DFT results

Calculations on a (001) film of Ta3Mo (about 11 Å thick ({332} on the underlying cubic axes), with Hf for the outermost Ta) with HSE06 yield a vacuum work function of 3.50 eV.
With mBEEF, we obtain for Sb substituting for Se (SbSe) (next to 1 Cu and 2 In) in AlCuIn4Se8 (P-42m) (substituted fraction x = 1/16) (remark: doubtful) a total spin moment per cell of 0.333 Bohr magnetons and a maximum site-projected spin moment of 0.080 Bohr magnetons.
Calculations on InPt5 (C2/m) with HSEsol yield a D(E) averaged from about 0.2 eV below to about 0.2 eV above EF of 0.691 states/eV per atom.
Calculations on BaSi2Zn2 (I4/mmm) with r2SCAN yield a D(E) averaged from about 0.2 eV below to about 0.2 eV above EF of 0.171 states/eV per atom.